{"formula": "silver(I) phosphate (Ag₃PO₄)", "sg": "C2/c, no. 15", "case": "(101̄) facet, half a layer of Ag termination above O, from the bulk band edges", "xc": "hybrid DFT (HSE06)", "electron affinity [eV]": 4.13}
{"formula": "RuAsSe", "sg": "P21", "case": "O on Se's site, site 2a at 0.16 0.37 0.57", "xc": "r²SCAN with HSE06 band edges", "transition level above valence band (0/-1) [eV]": 1.28, "transition level below conduction band (0/-1) [eV]": 0.41, "transition level above valence band (-1/-2) [eV]": 1.37, "transition level below conduction band (-1/-2) [eV]": 0.32}
{"formula": "IrF3", "sg": "R-3c", "case": "(10-10) surface, ending in IrF3 over IrF3", "xc": "DFT (r2SCAN)", "surface energy [J/m²]": 1.62}
{"formula": "zinc-blende ZnS", "sg": "F-43m", "case": "vacancy of S next to a vacancy of Zn", "xc": "DFT (r2SCAN)", "transition level above valence band (0/-2) [eV]": 1.85}
{"formula": "clinoenstatite (MgSiO3)", "sg": "P21/c", "case": "P on Si's site, site 4e at 0.05 0.16 0.82, in the growth that favours it most", "xc": "r²SCAN with HSE06 band edges", "formation energy with Fermi level at valence band top (charge +1) [eV]": -2.81, "formation energy with Fermi level at valence band top (charge 0) [eV]": 2.55, "formation energy with Fermi level at valence band top (charge -1) [eV]": 6.95}
{"formula": "GaₓSc₁₋ₓTaO₄ (x = 0.9)", "sg": "P2/c, no. 13", "case": "disordered solid solution", "xc": "hybrid DFT (HSE06)", "gaps to the conduction edge at other points (near k = (0.29, 0.49, 0.35)) [eV]": 5.39, "gaps to the conduction edge at other points (near k = (0.12, 0, 0.36)) [eV]": 5.47, "gaps to the conduction edge at other points (zone-boundary point k = (0, 0.5, 0)) [eV]": 5.57, "gaps to the conduction edge at other points (near k = (0.36, 0, −0.39)) [eV]": 5.64}
{"formula": "arsenopyrite-type rhodium diantimonide", "case": "O at the Sb position (O_Sb), site 4e at 0.16 0.14 0.83, in the growth that favours it most", "xc": "r²SCAN with HSE06 band edges", "remark": "further charges may be stable", "formation energy with Fermi level in mid gap [eV]": 2.61}
{"formula": "mullite-type Bi₂Fe₄O₉", "xc": "r²SCAN+U", "energy above hull [meV/atom]": 0.0, "density [g/cm³]": 6.35, "formation energy with spin-orbit coupling [eV/atom]": -1.536, "lab value": "density = 6530 kg/m³"}
{"formula": "cubic Y2O3", "sg": "Ia-3", "case": "La on Y's site, site 8a at 0 0 0, in the growth that favours it most", "xc": "r²SCAN with HSE06 band edges", "formation energy with Fermi level in mid gap [eV]": 0.28}
{"formula": "As1 Ga1 S4", "sg": "P2₁/c, no. 14", "xc": "r²SCAN+rVV10", "nearest neighbours (As–S) [Å]": 2.18, "nearest neighbours (Ga–S) [Å]": 2.28}
{"formula": "(GaₓAl₁₋ₓ)₂O₃ (x = 0.896)", "sg": "C2/m, no. 12", "case": "disordered solid solution", "xc": "hybrid DFT (HSE06)", "theoretical band gap [eV]": 4.37}
{"formula": "barium tin tetrafluoride (BaSnF₄)", "sg": "P4/nmm, no. 129", "case": "(001) facet, Sn termination above 2 F", "xc": "r²SCAN+rVV10", "surface energy [J/m²]": 0.16}
{"formula": "HgₓPb₁₋ₓTe (x = 0.636)", "sg": "Cm, no. 8", "case": "disordered solid solution", "xc": "r²SCAN+rVV10", "remark": "The cell didn't keep the structure that is given, since its atoms moved up to 2.8 Å from their sites and it was strained by 33%, so its values are those of a distorted form; The semilocal gap was 0.11 eV narrower at other k-points than at the end members' valleys, so the gap is too wide by about that", "mean lengths of the given structures bonds (Hg–Te) [Å]": 3.10, "mean lengths of the given structures bonds (Pb–Te) [Å]": 3.32}
{"formula": "zircon-type hafnium orthosilicate", "case": "N-Y pair (N_O–Y_Hf)", "xc": "PBE0", "remark": "the host may rearrange around N_O–Y_Hf(+1)", "binding energy (positive if they attract) (N_O(+2) + Y_Hf(-1) → N_O–Y_Hf(+1)) [eV]": 0.83}
{"formula": "(001) Fe2 Ga1 Rh4 Zn1 surface", "sg": "P4/mmm, no. 123", "case": "FeZn termination above 2 Rh", "xc": "DFT (r2SCAN)", "work function [eV]": 3.42}
{"formula": "(001) Ru3 Sc1 Zr2 surface", "sg": "P4/mmm, no. 123", "case": "Ru termination above Zr", "xc": "DFT (r2SCAN)", "work function [eV]": 3.96}
{"formula": "(100) Mg(NO₃)₂·2H₂O surface", "sg": "P2₁/c, no. 14", "case": "O termination above H", "xc": "r²SCAN+rVV10", "surface energy [J/m²]": 0.25}
{"formula": "trizirconium tetranitride (Zr₃N₄)", "sg": "Pnma, no. 62", "case": "Zr monovacancy (V_Zr), site 4c at 0.23 0.25 0.85, in equilibrium with the phases into which the crystal would decompose", "xc": "r²SCAN with HSE06 band edges", "formation energy with Fermi level at valence band top (charge +2) [eV]": 4.43, "formation energy with Fermi level at valence band top (charge +1) [eV]": 5.78, "formation energy with Fermi level at valence band top (charge 0) [eV]": 6.60, "formation energy with Fermi level at valence band top (charge -1) [eV]": 7.41, "formation energy with Fermi level at valence band top (charge -4) [eV]": 8.90}
{"formula": "cobalt sulfoantimonide (CoSbS)", "sg": "P2₁3, no. 198", "case": "(100) facet, SbS termination above Co, from the bulk band edges", "xc": "DFT (r2SCAN)", "ionization energy [eV]": 5.21}
{"formula": "Se2 Te1", "sg": "P3̄m1, no. 164", "xc": "hybrid DFT (HSE06)", "theoretical layer band gap [eV]": 0.90}
{"formula": "N2 Se1 Zr2", "sg": "P6₃/mmc, no. 194", "case": "Fe at the Zr position (Fe_Zr), in the growth that favours it most", "xc": "r²SCAN with HSE06 band edges", "remark": "further charges may be stable", "formation energy with Fermi level at valence band top (charge +1) [eV]": 3.35, "formation energy with Fermi level at valence band top (charge 0) [eV]": 2.96, "formation energy with Fermi level at valence band top (charge -1) [eV]": 3.18, "formation energy with Fermi level at valence band top (charge -2) [eV]": 4.52}
{"formula": "O5 S2 Sm2 Ti2", "sg": "I4/mmm, no. 139", "case": "O antisite on the S site (O_S)", "xc": "r²SCAN with HSE06 band edges", "unpaired electrons (charge +1)": 1, "unpaired electrons (charge 0)": 0.00}
{"formula": "carborundum (SiC)", "sg": "P6₃mc, no. 186", "case": "N at the C position (N_C), site 2a at 0 0 0.3", "xc": "r²SCAN with HSE06 band edges", "remark": "further charges may be stable", "transition level above valence band (+1/0) [eV]": 2.80, "transition level below conduction band (+1/0) [eV]": 0.07, "lab value": "SiC (6H, P63mc): defect level below the conduction band = 100 meV (for N, donor), defect level below the conduction band = 125 meV (for N, donor, cubic-like site, Hall effect)"}
{"formula": "Ba(OH)I", "sg": "Pnma", "case": "I vacancy", "xc": "hybrid DFT (HSE06)", "transition level above valence band (+1/0) [eV]": 4.03, "transition level below conduction band (+1/0) [eV]": 1.25, "transition level above valence band (0/-1) [eV]": 4.84, "transition level below conduction band (0/-1) [eV]": 0.43}